{"compound": "α-quartz SiO2(0001) with 9.7 geminal silanols per nm², after replacing 9.7 OH per nm² by Cl", "system": "removal of one surface atom as SiCl4(g), 1.44 nm² slab cell", "method": "RPBE//r²SCAN+rVV10", "remark": "not checked against measurements; a rebuilt layer, which a real surface needn't reach; an upper bound", "E_rem, lowest value among the sites found, any ligands sourced from the surface [eV]": 0.11}
{"compound": "amorphous indium-gallium oxide (2:1 In:Ga)", "system": "hydroxyl's O at interstitial H (charge -1; with two electrons trapped on metals)", "method": "LAK on r²SCAN geometries", "remark": "such values missed their lab check; a learned potential made the glass; most sites may ionize in a larger cell; some sites aren't minima in HSE06; some sites include a lasting rearrangement of the glass; most sites are probably less stable than at charge +1", "magnitude of the ¹⁷O quadrupole coupling constant C_Q (e²qQ/h), mean of 14 sites bonded to 3 In [MHz]": 5.24, "¹⁷O NMR quadrupolar coupling magnitude abs(C_Q), averaged over the 4 sites with 1 O–In and 1 O–Ga bonds each [MHz]": 6.02}